Computed values

ordered W0.5Mo0.5O3 (#4), -2.25% uniaxial strain along [010] | PBEsol | strain energy Es 1.352 meV/atom | longitudinal stress in uniaxial tension (+) or compression (−) -2.023 GPa
Cd3S2Se (#12), -3.6% biaxial strain in the (001) plane | PBEsol | strain energy Es 23.53 meV/atom | average in-plane normal stress (+ tensile, − compressive) -5.016 GPa
ordered PbS0.25Se0.25Te0.5 (#12), +0.75% uniaxial strain along [100] | GFN1-xTB (tight binding) | strain energy Es 0.245 meV/atom | longitudinal stress in uniaxial tension (+) or compression (−) 0.373 GPa
delta-TiCu, +1.2% uniaxial strain along [100] | PET-OMat-S (machine-learned potential) | strain energy Es -0.041 meV/atom | longitudinal stress in uniaxial tension (+) or compression (−) -0.078 GPa